Simulation summary

Crystal	Theory	Remark	Result
bilayer CdPSe3	r2SCAN+rVV10	-	normal stiffness 43.0 GPa/nm; shear stiffness 14.9 GPa/nm; gap between the layers' outermost nuclei 3.22 Å
hexagonal Li3P(0001)/InSe(0001) [P6_3/mmc]	r2SCAN+rVV10 with HSE06 band edges	-	valence offset (film less substrate) 1.26 eV; conduction offset (film less substrate) 1.42 eV
tetragonal MoSi2(001) grown on cubic SrSe(100)	r2SCAN+rVV10	this method failed a lab check: work of separation	work of separation 0.774 J/m²
trigonal Te(10-10)/hexagonal MoTe2(0001), lattice match 2	r2SCAN+rVV10 with HSE06 band edges	-	valence offset (film less substrate) 0.534 eV; conduction offset (film less substrate) -0.263 eV